First-principles data

[DFT (r2SCAN)] Ga₄Ag₃Mg₂ (C2/m) (remark: elastically unstable): volumetric mass density = 6.89 g/cm3
[DFT (r2SCAN)] Rb₂Na₂CmO₄ (C2/m): average QTAIM charge of Rb = 0.79 e, average QTAIM charge of Na = 0.84 e, Bader partial charge averaged over Cm sites = 2.19 e, average QTAIM charge of O = -1.37 e